Calculated properties

cubic SbRh3 (#221), (001) biaxial strain, ε = +1.2% / OFR2 / volume 15.1 Å³ per atom
AlNbO4 (F-43m) / PBEsol / volume 23.7 Å³ per atom
tetragonal Ti3Zn2Al (#123) / SevenNet-0 (machine-learned potential) / volume 15.5 Å³ per atom
monoclinic CdAlGaSe2Te2 (#5) / PBEsol / volume 28.5 Å³ per atom